r²SCAN-D4//PBE0-D3(BJ) run on the gas-phase reaction SiH3(vinyl) → SiH3 + vinyl (remark: not checked against measurements) finished: enthalpy of bond dissociation at 298 K = 369.3 kJ mol⁻¹
CCSD(T)//ωB97X-D3(BJ) run on electron-impact ion-pair formation from gas-phase CF2 giving CF⁺ and F⁻ (remark: not checked against measurements) finished: thermochemical reaction threshold ΔE(0 K) = 11.00 eV
r²SCAN+rVV10 run on amorphous SiO2 with 4.1 OH/nm², gain peak (mostly the antisymmetric deformation of CH3 bonded to N) in the infrared difference spectrum (after less before, reacting groups only, field normal to the surface, 20 cm-1 line width) of the step O-H* + SiMe3(NMe2) → O-SiMe2(NMe2)* + CH4, in-plane cell area of 1.5 nm² (remark: such values missed their lab check in r2SCAN+rVV10; one small patch, and a learned potential made the glass; noisy force constants; the product may have lower forms) finished: wave number (harmonic) = 1486 cm-1
PBE0-D3(BJ)/SMD//B3LYP-D4 run on aqueous cleavage of the Si-F bond of Si(OSiH3)3-F (a cluster model of fluorinated SiO2) by water, 3 additional explicit water molecules, pure water, associative mechanism (remark: this method missed its lab check) finished: Gibbs free energy barrier at 25 °C (largest rise from the reactants or any preceding minimum) = 65.5 kJ mol⁻¹, log10 of the Eyring rate constant per bond (s⁻¹) in pure water at 25 °C = 1.3